Within HSE06 with spin–orbit coupling, free holes in NaHSO4 (P2_1/c) (remark: The holes are so heavy that they may hop rather than move in bands, which the calculation assumes) is found to have a Seebeck coefficient at 300 K and a carrier concentration of 1e+18 cm⁻³ of 804 uV/K, a Seebeck coefficient at 300 K and a carrier concentration of 1e+19 cm⁻³ of 606 uV/K, a Seebeck coefficient at 300 K and a carrier concentration of 1e+20 cm⁻³ of 407 uV/K and a Seebeck coefficient at 300 K and a carrier concentration of 1e+21 cm⁻³ of 204 uV/K.
Within r2SCAN meta-GGA, Cu7Ag (Fm-3m) is found to have a centroid of the Cu-projected phonon DOS of 158 cm⁻¹ and a centroid of the Ag-projected phonon DOS of 157 cm⁻¹.
Within r2SCAN meta-GGA, K4Hf5O12 (P-3m1) is found to have a high-frequency dielectric constant of 3.67, a vibrational part of the static dielectric constant of 11.4, an optical index n of 1.92, a birefringence magnitude of 0.015, a reflectance R (hν < E_g) of 0.099 and an α_e of 33.8 Å³ per formula unit.
RuB (Immm) was studied in r2SCAN meta-GGA (remark: without LO-TO splitting), where its highest optical phonon frequency at Γ equals 797 cm⁻¹.
Within r2SCAN meta-GGA, AuInO2 (R-3m) is found to have a mean Au on-site force constant of 169 N/m, a mean In on-site force constant of 257 N/m and a mean O on-site force constant of 203 N/m.
Within r²SCAN+rVV10, KTbGeS4 (P2_1) (remark: 4f levels left out) is found to have a calculated band-gap energy of 2.8 eV.
Ruddlesden-Popper Sr3Fe2O6 (temperature: 300 K) was studied in r²SCAN+U, where its lattice thermal conductivity equals 5.1 W/mK, its isotopically pure lattice thermal conductivity equals 5.1 W/mK, its phonon thermal conductivity κ_ph in grains of size 100 nm equals 3.8 W/mK, its lattice thermal diffusivity (D_lat) equals 2.1 mm²/s, its isochoric heat capacity per unit volume equals 2.49 MJ/(m³ K) and its heat-capacity-weighted mean anharmonic linewidth relative to frequency (%) equals 2.8.
alpha-LaS2 (P21/c) (at 300 K) was studied in r2SCAN meta-GGA, where its median heat-carrier MFP equals 19 nm, its median phonon group velocity (heat-carrying modes) equals 2.5 km/s and its thermal-conductivity-weighted median phonon lifetime equals 7.3 ps.